otherwise H-terminated Si(001)-(2×1), reaction AsCl3(g) → AsCl2* + Cl* (dissociative adsorption) at the two atoms of one dimer (bare Si and bare Si), 2.36 nm² supercell | rev-vdW-DF2//r2SCAN+rVV10 (remark: not checked against measurements) | adsorption energy prior to reaction, negative for binding -0.51 eV | product energy referenced to the separated reactants -2.84 eV
amorphous SiO2 with 4.1 OH per nm², etch step (*O)3SiF + H(g) → (*O)2SiF• + *OH (H• breaking the Si-O back bond, from the O side), at a site where one Si atom starts bonded to F at 1.58, O at 1.60, O at 1.61, O at 1.63 Å, 1.45 nm² cell | rev-vdW-DF2//r2SCAN+rVV10 (remark: not checked against measurements; one patch of a glass that a learned potential made; one site of one small amorphous model; the reference surface relaxed to a lower form; the surface is metastable, as it has a lower form) | pre-reaction adsorption energy, negative for a bound state -0.09 eV | energy of reaction, separated reactants to product -0.50 eV